| Compound | Space group | System | Functional | Result |
|---|---|---|---|---|
| ZB GaAs | - | B_Ga-Te_As associate, charge +1, atom: Te with 1 B at 2.39 Å and 3 Ga at 2.72 Å, part of the defect | r²SCAN | QTAIM atomic charge of Te in the ground state -0.37 e |
| zinc-blende CdTe | F-43m | Cl on Te's site next to Na on Cd's site, charge 0, atom: Te with 3 Cd at 2.79 to 2.81 Å and 1 Na at 3.04 Å, 3.0 Å from the defect | r²SCAN | QTAIM atomic charge of Te in the ground state -0.70 e; change in Te Bader charge relative to the perfect crystal -0.09 e |